NbNiCu (space group I4mm, no. 107)
functional: AM05+SOC
average DOS within approximately ±0.2 eV of the Fermi level: 0.525 states/eV per atom

ZrNiCdAl (space group P6̄m2, no. 187)
functional: HSE06
average DOS within approximately ±0.2 eV of the Fermi level: 0.311 states/eV per atom